Calculated properties

adlayer of EtCp on Ru(10-15), A = 1.35 nm² by RPBE//rev-vdW-DF2 (remark: not checked against measurements) → average formation energy per adsorbed species at 0.7 per square nanometre, relative to CH4 and H2 in the gas phase 6.76 eV, average formation energy per adsorbed species at 1.5 per square nanometre, relative to CH4 and H2 in the gas phase 6.86 eV, average formation energy per adsorbed species at 2.2 per square nanometre, relative to CH4 and H2 in the gas phase 7.08 eV, average formation energy per adsorbed species at 3.0 per square nanometre, relative to CH4 and H2 in the gas phase 7.35 eV
iridium (111) surface with adsorbed SiF, A = 1.03 nm² by rev-vdW-DF2 (remark: the surface itself rearranges; at best metastable in rev-vdW-DF2; a forced packing, past saturation) → average formation energy ΔE_form per adsorbed species at 15.5 adsorbates/nm², with gaseous HF, SiH4 and H2 as references -1.72 eV
OH overlayer on Al3Sc(111) with both Al and Sc exposed, A = 1.16 nm² by RPBE//rev-vdW-DF2 (remark: not checked against measurements; the surface itself rearranges) → average formation energy per adsorbed species at 14.6 per square nanometre, relative to H2O and H2 in the gas phase -0.80 eV
NH-covered Ru/Si-terminated RuSi(110) in the CsCl structure, A = 0.97 nm² by RPBE//rev-vdW-DF2 (remark: not checked against measurements; lies above a mixture of thinner and denser layers in rev-vdW-DF2) → average formation energy per adsorbed species at 6.2 per square nanometre, relative to NH3 and H2 in the gas phase 0.53 eV, average formation energy per adsorbed species at 8.2 per square nanometre, relative to NH3 and H2 in the gas phase 0.55 eV
layer of adsorbed NH on Mo/Si-terminated tetragonal MoSi2(110), A = 1.25 nm² by r2SCAN+rVV10//rev-vdW-DF2 (remark: not checked against measurements; the surface itself rearranges; at best metastable in rev-vdW-DF2; may be too high, as it was run without spin; may be far too high, as forms that rebuild the surface were set aside) → average formation energy per adsorbed species at 13.6 per square nanometre, relative to NH3 and H2 in the gas phase 0.06 eV
an adlayer of N(CH3)2 on Al-terminated θ-CuAl2(001), 1.46 nm² cell by r2SCAN+rVV10//rev-vdW-DF2 (remark: not checked against measurements) → average formation energy ΔE_form per adsorbed species at 0.7 adsorbates/nm², with gaseous CH4, NH3 and H2 as references 0.89 eV, average formation energy ΔE_form per adsorbed species at 1.4 adsorbates/nm², with gaseous CH4, NH3 and H2 as references 1.02 eV, average formation energy ΔE_form per adsorbed species at 2.1 adsorbates/nm², with gaseous CH4, NH3 and H2 as references 0.99 eV, average formation energy ΔE_form per adsorbed species at 2.7 adsorbates/nm², with gaseous CH4, NH3 and H2 as references 1.08 eV, average formation energy ΔE_form per adsorbed species at 3.4 adsorbates/nm², with gaseous CH4, NH3 and H2 as references 1.05 eV, average formation energy ΔE_form per adsorbed species at 4.1 adsorbates/nm², with gaseous CH4, NH3 and H2 as references 1.07 eV
OH adlayer on the Si-terminated Mo3Si(110) surface, A = 1.35 nm² by RPBE//rev-vdW-DF2 (remark: not checked against measurements; the surface itself rearranges) → average formation energy per adsorbed species at 11.8 per square nanometre, relative to H2O and H2 in the gas phase -0.39 eV, average formation energy per adsorbed species at 14.8 per square nanometre, relative to H2O and H2 in the gas phase -0.24 eV, average formation energy per adsorbed species at 20.7 per square nanometre, relative to H2O and H2 in the gas phase -0.05 eV
adsorbed layer of O atoms on Ni(111), A = 0.85 nm² by RPBE//rev-vdW-DF2 (remark: not checked against measurements; the surface itself rearranges) → ΔEf per adsorbate at 14.2 nm^-2 vs. O2(g), mean -1.05 eV
molybdenum (111) surface with adsorbed Al(CH3), A = 1.2 nm² by optB88-vdW//rev-vdW-DF2 (remark: not checked against measurements) → adlayer formation energy per adsorbate at 10.0/nm², with bulk Al, gaseous CH4 and gaseous H2 as reference states -0.75 eV, adlayer formation energy per adsorbate at 10.8/nm², with bulk Al, gaseous CH4 and gaseous H2 as reference states -0.62 eV
adlayer of Cp on Si-terminated C49-TiSi2(021) (axes a < c < b), A = 1.9 nm² by rev-vdW-DF2 (remark: not checked against measurements) → average formation energy per adsorbed species at 0.5 per square nanometre, relative to CH4 and H2 in the gas phase 5.28 eV, average formation energy per adsorbed species at 1.1 per square nanometre, relative to CH4 and H2 in the gas phase 5.28 eV, average formation energy per adsorbed species at 1.6 per square nanometre, relative to CH4 and H2 in the gas phase 5.31 eV, average formation energy per adsorbed species at 2.1 per square nanometre, relative to CH4 and H2 in the gas phase 5.39 eV, average formation energy per adsorbed species at 2.6 per square nanometre, relative to CH4 and H2 in the gas phase 5.45 eV, average formation energy per adsorbed species at 3.2 per square nanometre, relative to CH4 and H2 in the gas phase 5.47 eV
adlayer of Me-amd on Ni-terminated δ-Ni2Si(100) (axes b < a < c), 1.05 nm² cell, Me-amd: N,N'-dimethylacetamidinate by optB88-vdW//rev-vdW-DF2 (remark: not checked against measurements) → average formation energy ΔE_form per adsorbed species at 1.0 adsorbates/nm², with gaseous CH4, NH3 and H2 as references 2.79 eV, average formation energy ΔE_form per adsorbed species at 1.9 adsorbates/nm², with gaseous CH4, NH3 and H2 as references 2.74 eV, average formation energy ΔE_form per adsorbed species at 2.9 adsorbates/nm², with gaseous CH4, NH3 and H2 as references 2.72 eV, average formation energy ΔE_form per adsorbed species at 3.8 adsorbates/nm², with gaseous CH4, NH3 and H2 as references 2.89 eV
layer of C adatoms on the (0001) surface of Ti5Si3 with mixed Si-Ti termination, A = 1.44 nm² by rev-vdW-DF2 (remark: not checked against measurements; the surface itself rearranges; the program warned about an electronic state) → average formation energy per adsorbed species at 4.2 per square nanometre, relative to CH4 and H2 in the gas phase 0.04 eV, average formation energy per adsorbed species at 8.3 per square nanometre, relative to CH4 and H2 in the gas phase 0.86 eV
CN(ads) layer on TiSi(210) (Si-term., b < c < a), A = 0.97 nm² by r2SCAN+rVV10//rev-vdW-DF2 (remark: not checked against measurements; the surface itself rearranges; at best metastable in rev-vdW-DF2) → average formation energy ΔE_form per adsorbed species at 11.3 adsorbates/nm², with gaseous CH4, NH3 and H2 as references 3.29 eV
cyclopentadienyl on NiSi(111) with mixed Ni–Si termination, A = 1.16 nm² by optB88-vdW//rev-vdW-DF2 (remark: not checked against measurements) → average formation energy per adsorbed species at 0.9 per square nanometre, relative to CH4 and H2 in the gas phase 4.32 eV, average formation energy per adsorbed species at 1.7 per square nanometre, relative to CH4 and H2 in the gas phase 4.37 eV, average formation energy per adsorbed species at 2.6 per square nanometre, relative to CH4 and H2 in the gas phase 4.38 eV, average formation energy per adsorbed species at 5.2 per square nanometre, relative to CH4 and H2 in the gas phase 5.56 eV
adlayer of atomic Ti on Al-terminated γ-TiAl(110), A = 1.37 nm² by rev-vdW-DF2 (remark: not checked against measurements) → mean formation energy per adsorbate at 0.7 per nm², against Ti(s) 0.58 eV, mean formation energy per adsorbate at 17.5 per nm², against Ti(s) 0.12 eV, mean formation energy per adsorbate at 19.0 per nm², against Ti(s) 0.14 eV
H(ad) layer on Sc/Si-terminated ScSi(010) (cell edges c < a < b), A = 1.16 nm² by r2SCAN+rVV10//rev-vdW-DF2 (remark: not checked against measurements; the surface itself rearranges; the program warned about an electronic state) → ΔEf per adsorbate at 23.2 nm^-2 vs. H2(g), mean 0.07 eV
hydrogen adatom layer on the aluminum-terminated NiAl(100) surface, A = 1.0 nm² by r2SCAN+rVV10//rev-vdW-DF2 (remark: not checked against measurements) → ΔEf per adsorbate at 1.0 nm^-2 vs. H2(g), mean -0.58 eV, ΔEf per adsorbate at 4.0 nm^-2 vs. H2(g), mean -0.52 eV, ΔEf per adsorbate at 6.0 nm^-2 vs. H2(g), mean -0.48 eV, ΔEf per adsorbate at 8.0 nm^-2 vs. H2(g), mean -0.44 eV, ΔEf per adsorbate at 10.0 nm^-2 vs. H2(g), mean -0.39 eV, ΔEf per adsorbate at 12.1 nm^-2 vs. H2(g), mean -0.34 eV
an adlayer of CH3O on Si-terminated TaSi2(10-12), 1.53 nm² cell by optB88-vdW//rev-vdW-DF2 (remark: not checked against measurements; the surface itself rearranges; lies above a mixture of thinner and denser layers in rev-vdW-DF2) → average formation energy ΔE_form per adsorbed species at 7.9 adsorbates/nm², with gaseous CH4, H2O and H2 as references 0.04 eV
adlayer of atomic Si on Si-terminated IrSi(011) (axes b < a < c), A = 1.57 nm² by rev-vdW-DF2 (remark: not checked against measurements; at best metastable in rev-vdW-DF2) → average formation energy per adsorbed species at 15.3 per square nanometre, relative to SiH4 and H2 in the gas phase -0.36 eV, average formation energy per adsorbed species at 17.8 per square nanometre, relative to SiH4 and H2 in the gas phase -0.18 eV
Si-terminated PtSi(011) bearing a NH adlayer (axes b < a < c), A = 1.58 nm² by RPBE//rev-vdW-DF2 (remark: not checked against measurements; the surface itself rearranges; at best metastable in rev-vdW-DF2; lies above a mixture of thinner and denser layers in rev-vdW-DF2; may be far too high, as forms that rebuild the surface were set aside) → average formation energy per adsorbed species at 12.7 per square nanometre, relative to NH3 and H2 in the gas phase 0.91 eV
copper (111) surface with adsorbed SiH, A = 0.9 nm² by r2SCAN+rVV10//rev-vdW-DF2 (remark: at best metastable in rev-vdW-DF2) → average formation energy per adsorbed species at 14.4 per square nanometre, relative to SiH4 and H2 in the gas phase -0.23 eV
OH adlayer on the Al-terminated Al3Ta(110) surface, A = 1.4 nm² by r2SCAN+rVV10//rev-vdW-DF2 (remark: not checked against measurements) → average formation energy per adsorbed species at 0.7 per square nanometre, relative to H2O and H2 in the gas phase -1.54 eV, average formation energy per adsorbed species at 2.2 per square nanometre, relative to H2O and H2 in the gas phase -1.58 eV, average formation energy per adsorbed species at 4.3 per square nanometre, relative to H2O and H2 in the gas phase -1.54 eV
adlayer of EtCp on Al-terminated RuAl(100), A = 1.61 nm² by rev-vdW-DF2 (remark: not checked against measurements) → average formation energy per adsorbed species at 0.6 per square nanometre, relative to CH4 and H2 in the gas phase 5.77 eV, average formation energy per adsorbed species at 1.2 per square nanometre, relative to CH4 and H2 in the gas phase 5.74 eV, average formation energy per adsorbed species at 1.9 per square nanometre, relative to CH4 and H2 in the gas phase 5.71 eV, average formation energy per adsorbed species at 2.5 per square nanometre, relative to CH4 and H2 in the gas phase 5.70 eV, average formation energy per adsorbed species at 3.1 per square nanometre, relative to CH4 and H2 in the gas phase 5.95 eV, average formation energy per adsorbed species at 4.3 per square nanometre, relative to CH4 and H2 in the gas phase 6.43 eV
OH adlayer on the Si-terminated WSi2(112) surface (tetragonal phase), A = 1.24 nm² by rev-vdW-DF2 (remark: not checked against measurements; the surface itself rearranges) → average formation energy per adsorbed species at 7.2 per square nanometre, relative to H2O and H2 in the gas phase -1.20 eV, average formation energy per adsorbed species at 9.6 per square nanometre, relative to H2O and H2 in the gas phase -1.14 eV, average formation energy per adsorbed species at 12.1 per square nanometre, relative to H2O and H2 in the gas phase -1.08 eV, average formation energy per adsorbed species at 14.5 per square nanometre, relative to H2O and H2 in the gas phase -0.97 eV
MeC(NMe)2 adsorbate layer on Rh(111), 1.01 nm² cell, Me-amd: N,N'-dimethylacetamidinate by r2SCAN+rVV10//rev-vdW-DF2 (remark: not checked against measurements; the surface itself rearranges; at best metastable in rev-vdW-DF2; a forced packing, past saturation; the slab's lower magnetic state isn't used) → average formation energy ΔE_form per adsorbed species at 5.0 adsorbates/nm², with gaseous CH4, NH3 and H2 as references 5.28 eV
an adlayer of Me-amd on Co/Si-terminated CoSi2(110), 1.21 nm² cell, Me-amd: N,N'-dimethylacetamidinate by rev-vdW-DF2 (remark: not checked against measurements; the surface itself rearranges; a forced packing, past saturation) → average formation energy ΔE_form per adsorbed species at 4.1 adsorbates/nm², with gaseous CH4, NH3 and H2 as references 3.76 eV
NH overlayer on HfN(100) with both Hf and N exposed, A = 1.03 nm² by r2SCAN+rVV10//rev-vdW-DF2 (remark: not checked against measurements; the program warned about an electronic state) → average formation energy per adsorbed species at 1.0 per square nanometre, relative to NH3 and H2 in the gas phase -0.35 eV
an adlayer of atomic C on Al-terminated Al3Ti(110), 1.4 nm² cell by optB88-vdW//rev-vdW-DF2 (remark: not checked against measurements; the surface itself rearranges; at best metastable in rev-vdW-DF2; lies above a mixture of thinner and denser layers in rev-vdW-DF2) → average formation energy per adsorbed species at 6.4 per square nanometre, relative to CH4 and H2 in the gas phase 1.80 eV
OH adlayer on the Si-terminated NbSi2(10-12) surface, A = 1.53 nm² by rev-vdW-DF2 (remark: not checked against measurements) → average formation energy per adsorbed species at 0.7 per square nanometre, relative to H2O and H2 in the gas phase -1.25 eV, average formation energy per adsorbed species at 2.0 per square nanometre, relative to H2O and H2 in the gas phase -1.25 eV, average formation energy per adsorbed species at 3.9 per square nanometre, relative to H2O and H2 in the gas phase -1.16 eV
adlayer of ZrCp on Si-terminated ZrSi2(021) (axes c < a < b), A = 1.53 nm² by optB88-vdW//rev-vdW-DF2 (remark: not checked against measurements; lies above a mixture of thinner and denser layers in rev-vdW-DF2) → adlayer formation energy per adsorbate at 4.6/nm², with bulk Zr, gaseous CH4 and gaseous H2 as reference states 3.86 eV
cyclopentadienyl on IrAl(110) with mixed Al–Ir termination, A = 1.79 nm² by rev-vdW-DF2 (remark: not checked against measurements; lies above a mixture of thinner and denser layers in rev-vdW-DF2) → average formation energy per adsorbed species at 3.4 per square nanometre, relative to CH4 and H2 in the gas phase 5.04 eV
an adlayer of OH on N-terminated ε-TaN(10-11), 1.12 nm² cell by r2SCAN+rVV10//rev-vdW-DF2 (remark: not checked against measurements) → average formation energy per adsorbed species at 0.9 per square nanometre, relative to H2O and H2 in the gas phase -2.33 eV, average formation energy per adsorbed species at 3.6 per square nanometre, relative to H2O and H2 in the gas phase -2.33 eV, average formation energy per adsorbed species at 5.4 per square nanometre, relative to H2O and H2 in the gas phase -2.11 eV, average formation energy per adsorbed species at 7.1 per square nanometre, relative to H2O and H2 in the gas phase -2.01 eV, average formation energy per adsorbed species at 8.9 per square nanometre, relative to H2O and H2 in the gas phase -1.92 eV, average formation energy per adsorbed species at 10.7 per square nanometre, relative to H2O and H2 in the gas phase -1.75 eV